formula  space group  system  measured  theory  bulk modulus B0 [GPa]
Lu-Pt-Al compound LuPt2Al  Fm-3m, No. 225  fixed ScPt2Al cell  -  r2SCAN meta-GGA  216
C10H8BrNO2S  P-1  -  -  rVV10  12
vanadium cobalt boride VCo3B2  P6/mmm, No. 191  -  -  PET-OMat-S (machine-learned potential)  234
Fe-Co compound FeCo3  P6_3/mmc, No. 194  -  -  PET-OMat-S (machine-learned potential)  142
lanthanum tungsten oxide LaWO4  I4_1/a, No. 88  -  -  PET-MAD-S 1.6 (machine-learned potential)  135
Au2CdSiSe3Te  Cm  at 0.5 GPa  -  r2SCAN meta-GGA  33
In8As7Sb  P-4m2, No. 115  -  -  GGA-PBEsol  54
magnesium hydride  Fm-3m, No. 225  -  MgH2 (PbO2 type): bulk modulus 44 GPa  r2SCAN meta-GGA  64